Compound  Space group  Method  Remark  ΔEf [eV per atom]  experiment
Pd3B  P6322  PBEsol  -  -0.26  -
CsRb2K3TeS2Se3  P1  vdW-DF3-opt1  -  -0.99  -
CaSnO3  Cmcm  r2SCAN+rVV10  doubtful: it includes the strain energy of another functional's geometry  -2.61  -
SrSe4  C2/c  r2SCAN  -  -0.80  -
CdSnBi2  I-42d  WC  doubtful: it includes the strain energy of another functional's geometry  0.11  -
BaCuBi  P-6m2  PET-OMAD-S (machine-learned potential)  -  -0.52  -
zinc-blende BeS  F-43m  PBEsol  -  -1.11  formation enthalpy = -56.1 kcal/mol (298 K)
ZnCd2Hg3Te6 (zinc cadmium mercury telluride)  P3m1  PBEsol  -  -0.26  -
Li2PtSb (lithium platinum antimonide)  F-43m  SevenNet-0 (machine-learned potential)  -  -0.67  -
Ru4Al3Si (ruthenium aluminum silicide)  Pmmm  SCAN+rVV10  -  -0.87  -
Hf2Ta2CN3  P4mm  PBEsol  -  -1.37  -
PdTeSe  P3m1  SCAN  -  -0.37  -
Y6SbAs3Se2  C2  vdW-DF2  -  -1.58  -
Ti-In compound Ti7In  Fm-3m  PBEsol  -  -0.03  -
RbCdSbBr5Cl  P1  PBEsol  -  -1.13  -
Ca4Sn2SeS7  Pm  SCAN+rVV10  doubtful: it includes the strain energy of another functional's geometry  -1.62  -
MoB4  P63/mmc  PBEsol  -  -0.29  -
NbMo3S2Se6  P3m1  HSE06+D3(BJ)  -  -0.86  -
B6PAs3Sb2  P3m1  r2SCAN  -  0.08  -
Ba-La-In compound BaLaIn2  P4/mmm  r2SCAN+SOC  doubtful: it includes the strain energy of another functional's geometry  -0.59  -
Sc3Pd2Mg3Si (scandium palladium magnesium silicide)  P-62m  PET-OMAD-S (machine-learned potential)  doubtful: it relaxed to a cell whose proportions differ from the given one's by over 8%  -0.52  -
Ta2VC (tantalum vanadium carbide)  P6_3/mmc  PBEsol  -  -0.22  -
tetragonal YNbO4  I4_1/a  HSE06  doubtful: it includes the strain energy of another functional's geometry  -3.37  -
ZrNbCN  P4/mmm  r2SCAN  -  -1.27  -